Calculated properties

* MoNbTaW (F-43m): PBEsol volume 16.4 Å³/atom